First-principles data

PCl3 adsorbed on amorphous Al2O3 with 7.2 OH per nm² (coverage 0.90 per nm², intact) was studied in rev-vdW-DF2//r2SCAN+rVV10 (remark: not checked against measurements; one small patch, and a learned potential made the glass; the surface is metastable, as it has a lower form; at best metastable, as a reacted form is lower in r2SCAN+rVV10), where its adsorption energy (negative if bound) equals -0.67 eV.

A substitutional Ru impurity at the Ga site in zinc-blende gallium phosphide (space group No. 216) (N↑ − N↓ equivalent to 0 μB at q = +1 and 1 μB at q = 0) was studied in HISS (remark: this method missed its lab check), where its transition level above valence band (+1/0) equals 0.88 eV and its transition level below conduction band (+1/0) equals 1.66 eV.

The reaction C (second layer) + Si (top layer) → C (top layer) + Si (second layer) (direct exchange between the top two layers; the two bonded atoms swap places directly, with no adatom or vacancy to help) on 2×1-reconstructed clean Si(001) surface at +3.0% biaxial in-plane strain (2.51 nm² surface cell) was studied in r2SCAN+rVV10 (remark: a bare dimer is flat rather than buckled in some state; on this stretched face a flat dimer may be lower; the surface rearranged as it relaxed), where its zero-point correction to the reaction energy equals 0.04 eV.

gaseous AsH2(CF3) (name: (trifluoromethyl)arsine) was studied in r2SCAN-D4//ωB97X-D3(BJ) (remark: this method's mean absolute error is over its lab check's limit), where its vertical ionization energy equals 10.69 eV.